DFT results

r2SCAN gives Br4Cu2KLi (#23) a lowest optical phonon at the zone centre (negative if imaginary) of 35.90 cm⁻¹.

r²SCAN+rVV10 predicts that Sb2SnTe4 (#166) (under biaxial strain of +2.4% in the (0001) plane, other dimensions fixed) has a calculated smallest direct gap of 0.459 eV.

r2SCAN gives Ga2Zr (#191) ([0001], [11-20] shear strain component = +3%) a density of states within about 0.2 eV of the Fermi level of 0.170 states/eV per atom, an energy relative to the unstrained cell of 4.174 meV/atom and a shear stress of 2.521 GPa.

PBEsol predicts that Sc2Pt4ZnCd (Cmmm) (remark: doubtful: it relaxed to a cell whose proportions differ from the given one's by over 8%) has a formation energy of -0.92 eV per atom.

PBEsol gives Mo6Ta (#166) a density of states within about 0.2 eV of the Fermi level of 0.504 states/eV per atom, a shear modulus (Hill average) of 124.0 GPa, a Young's modulus (Hill average) of 322.7 GPa, an elastic constant C11 of 429.2 GPa, an elastic constant C12 of 180.9 GPa and an elastic constant C13 of 202.6 GPa.

PBEsol predicts that spinel N4Zr3 has a highest zone-centre vibration of the computed cell of 775.7 cm⁻¹.

HISS predicts that Hf5O6Zr (#174) ([1-100], [0001] shear strain component = +3%) has an energy relative to the unstrained cell of 5.518 meV/atom and a shear stress of 4.748 GPa.

HSE06 predicts that CaLuS2 (#166) (remark: doubtful: it includes the strain energy of another functional's geometry) has a formation energy of -2.15 eV per atom.

MACE-MPA-0 (machine-learned potential) predicts that Au2In3 (#164) (remark: without LO-TO splitting) has a highest zone-center phonon of 121 cm⁻¹.

PBEsol predicts that CN (#58) has a formation energy of 0.22 eV per atom.

r2SCAN gives Fe3GaN (#221) (remark: doubtful: two programs disagree under PBEsol; without LO-TO splitting) a highest zone-center phonon of 581 cm⁻¹.

r2SCAN predicts that AgAuAlAsS4 (P1) has an elastic Debye temperature of 209.6 K.